compound  case  functional  Si-N Wiberg bond order (bond to the leaving group)  IAO net charge q(Si) of the central atom [e]  IAO atomic charge on the departing N atom [e]  Wiberg bond order (WBO) of the forming silicon–fluorine bond
TS1 (aqueous Si–N cleavage by HF2⁻, Si(OH)3-NHSi(CH3)3 cluster model of SiCN)  3 further explicit waters, etchant at 1 mol/L, associative path; at this point: Si-F forms  ωB97M-V/SMD//B3LYP-D4  0.56  1.89  -0.96  0.20